DFT results

ordered BeMg0.5Cd0.5Se2 (space group I-4, tetragonal); HSE06; lowest optical phonon at the zone centre (negative if imaginary): 77.97 cm⁻¹
ZnYPd2 (space group P4/mmm); HSEsol; lowest optical phonon at the zone centre (negative if imaginary): 107.6 cm⁻¹
LiAlI4 (space group I-4); SG4 (remark: doubtful: it relaxed to a cell whose proportions differ from the given one's by over 8%); lowest optical phonon at the zone centre (negative if imaginary): 23.53 cm⁻¹
Ga4As2BiP (space group I-4, tetragonal), +1.6% equibiaxial strain in (110); PET-OMat-S (machine-learned potential); lowest optical phonon at the zone centre (negative if imaginary): 60.96 cm⁻¹
WPt3 (space group Pm-3m, cubic); AM05; lowest optical phonon at the zone centre (negative if imaginary): 105.8 cm⁻¹
CaLaAgGa (space group F-43m, cubic), lattice parameters set to CaLaCuGa values; HSEsol; lowest optical phonon at the zone centre (negative if imaginary): 82.33 cm⁻¹
CdZn3Se2Te2 (space group Pm), -1.2% biaxial strain in the (010) plane; PBEsol; lowest optical phonon at the zone centre (negative if imaginary): 36.81 cm⁻¹
Rb2GeF2Cl4 (space group C2/m, monoclinic); r2SCAN; lowest optical phonon at the zone centre (negative if imaginary): -31.84 cm⁻¹
In2GaN2As (space group P3m1), +4.5% shear strain between [1-100] and [11-20]; PBEsol; lowest optical phonon at the zone centre (negative if imaginary): 54.97 cm⁻¹
CuIn2PS2 (space group I-4m2, tetragonal); r2SCAN; lowest optical phonon at the zone centre (negative if imaginary): 57.13 cm⁻¹; mean lattice thermal conductivity at 300 K: 7.962 W/(m K); lattice thermal conductivity across the c axis at 300 K: 8.820 W/(m K); mean lattice thermal conductivity at 300 K with a single isotope of each element: 7.989 W/(m K)
BaRuP (space group P4/nmm); HSE06; lowest optical phonon at the zone centre (negative if imaginary): 59.88 cm⁻¹
Ge3La2S6 (space group R3m); r2SCAN+rVV10; lowest optical phonon at the zone centre (negative if imaginary): 29.17 cm⁻¹
YCrF6 (space group R-3, rhombohedral), -1.5% equibiaxial strain in (0001); PBE0; lowest optical phonon at the zone centre (negative if imaginary): 41.73 cm⁻¹
ordered Sn0.5Ge0.5S0.25Te0.75 (space group R3m, rhombohedral), +1.5% equibiaxial strain in (0001); PBEsol; lowest optical phonon at the zone centre (negative if imaginary): 26.92 cm⁻¹
wurtzite gallium mononitride; GAM; lowest optical phonon at the zone centre (negative if imaginary): 130.0 cm⁻¹; mean electronic relative permittivity: 5.878; long-wavelength refractive index (mean over directions): 2.425; birefringence (extraordinary less ordinary index): 0.036; vs observed: electronic permittivity 5.35, refractive index 2.6 (near the band-gap wavelength)
NbRu2Pt (space group P4/mmm), +3.38% shear strain between [100] and [001]; PET-OMat-S (machine-learned potential); lowest optical phonon at the zone centre (negative if imaginary): 112.4 cm⁻¹
CrB-type nickel monoboride, +4.5% shear, axes [100] and [010]; PBEsol; lowest optical phonon at the zone centre (negative if imaginary): 208.7 cm⁻¹
FeNi4 (space group Immm, orthorhombic), +1.5% equibiaxial strain in (100); r2SCAN; lowest optical phonon at the zone centre (negative if imaginary): 120.2 cm⁻¹
Ta2Co3Cu (space group R-3m, rhombohedral); EAM (force field); lowest optical phonon at the zone centre (negative if imaginary): 62.48 cm⁻¹
Fr2Ga2P2O (space group C2/m); r2SCAN; lowest optical phonon at the zone centre (negative if imaginary): 38.51 cm⁻¹
Mg2YAg (space group F-43m, cubic); PBEsol; lowest optical phonon at the zone centre (negative if imaginary): 104.5 cm⁻¹; electron-phonon coupling constant λ: 0.275; electrons' mean free path at 300 K: 8.396 nm
CaZnGa2Al (space group I-4m2), +3% biaxial strain in the (001) plane, other dimensions held; HISS; lowest optical phonon at the zone centre (negative if imaginary): 82.45 cm⁻¹
YIn2AlN4 (space group Cmmm, orthorhombic); PBEsol; lowest optical phonon at the zone centre (negative if imaginary): 94.61 cm⁻¹
mercury(II) telluride (space group P4_2/mnm, tetragonal), ε_biax = +1.5% in the (001) plane, all other strains zero; optPBE-vdW; lowest optical phonon at the zone centre (negative if imaginary): -25.22 cm⁻¹